Simulation summary

HISS run on near-interface O vacancy in a-SiO2/β-Ga2O3(-201), interface 2, depth 4.2 Å into a-SiO2, 2 silicon neighbors (remark: one site in one model; shallow levels aren't counted) finished: thermodynamically stable charge state with Fermi level at the valence band edge of β-Ga2O3 = 2 e, ground-state charge q at the n-type limit (E_F = CBM) of β-Ga2O3 = 0.00 e